We ran r2SCAN-D4/SMD//B3LYP-D4 with 12 explicit outer waters on [Sn(C6H5O7)(H2O)]⁻ = [Sn(C6H4O7)(H2O)]²⁻ + H⁺ (aqueous) (ligand, in any protonation state: citrate) (remark: the same calculation in ωB97M-V/SMD missed its lab check; the method's mean absolute error on like measurements is 2.6 log units) and found that its pKa value at 25 °C is 1.7.
We ran LC-ωPBE-D3(BJ)/SMD//B3LYP-D4 with no outer waters and a literature proton hydration energy on the conversion of [Ta(H2PO4)2(OH)3(H2O)] to [Ta(HPO4)(H2PO4)(OH)3]⁻ in water by H⁺ dissociation coupled with H2O elimination (ligand, in any protonation state: phosphate) (remark: the same calculation in ωB97M-V/SMD missed its lab check; the method's mean absolute error on like measurements is 4.1 log units) and found that its pKa value at 25 °C is 2.1.
We ran PBE0-D3(BJ)/SMD//B3LYP-D4 with no outer waters and a literature proton hydration energy on the solution-phase equilibrium [Co(C6H6O7)(H2O)3]⁺ ⇄ [Co(C6H5O7)(H2O)3] + H⁺ (solvent: water) (ligand, in any protonation state: citrate) (remark: the same calculation in ωB97M-V/SMD missed its lab check; the method's mean absolute error on like measurements is 4.1 log units; a species may have a lower form) and found that its pKa value at 25 °C is -3.3.
We ran ωB97M-V/SMD//B3LYP-D4 with 12 explicit outer waters on the solution-phase equilibrium [Hg(CH3N5)(OH)(H2O)2]⁺ ⇄ [Hg(CH2N5)(OH)(H2O)2] + H⁺ (solvent: water) (ligand, in any protonation state: 5-aminotetrazolate) (remark: this method missed its lab check; the method's mean absolute error on like measurements is 1.6 log units) and found that its pKa value at 25 °C is 4.4 and its standard molar Gibbs energy of reaction at 25 °C is 25.3 kJ mol⁻¹.
We ran LC-ωPBE-D3(BJ)/SMD//B3LYP-D4 with no outer waters and a literature proton hydration energy on the aqueous equilibrium [Pb(SO4)(H2O)3] ⇌ [Pb(SO4)(OH)(H2O)]⁻ + H2O + H⁺ (ligand, in any protonation state: sulfate) (remark: the same calculation in ωB97M-V/SMD missed its lab check; the method's mean absolute error on like measurements is 4.1 log units) and found that its pKa value at 25 °C is 9.4.
When [TeO(HO2)2(OH)3]⁻ = [TeO2(HO2)2(OH)2]²⁻ + H⁺ (aqueous) (ligand, in any protonation state: peroxide) is calculated with DLPNO-CCSD(T)/CBS//B3LYP-D4 plus ωB97M-V/SMD solvation with no outer waters and a literature proton hydration energy (remark: the same calculation in ωB97M-V/SMD missed its lab check; the method's mean absolute error on like measurements is 4.4 log units), the pKa value at 25 °C is 10.5.
When the solution-phase equilibrium [Cd(H3SiO4)(H2O)5]⁺ ⇄ [Cd(H3SiO4)(OH)(H2O)4] + H⁺ (solvent: water) (ligand, in any protonation state: silicate) is calculated with PBE0-D3(BJ)/SMD//B3LYP-D4 with no outer waters and a literature proton hydration energy (remark: the same calculation in ωB97M-V/SMD missed its lab check; the method's mean absolute error on like measurements is 4.1 log units), the pKa value at 25 °C is 12.4.
When the aqueous equilibrium [Bi(C2H3O2)(H2O)6]²⁺ ⇌ [Bi(C2H3O2)(OH)(H2O)4]⁺ + H2O + H⁺ (ligand, in any protonation state: acetate) is calculated with PBE0-D3(BJ)/SMD//B3LYP-D4 with no outer waters and a literature proton hydration energy (remark: the same calculation in ωB97M-V/SMD missed its lab check; the method's mean absolute error on like measurements is 4.1 log units), the pKa value at 25 °C is 1.0.